Computed values

With r2SCAN, we obtain for Zr at the Σ9 (114)[1-10] symmetric tilt grain boundary in bcc Mo (one solute atom per 0.84 nm²) (remark: not checked against measurements) a surface binding energy of the solute relative to a substitutional site in bulk Mo, negative for binding, at the most stable site on either fracture surface of -1.20 eV.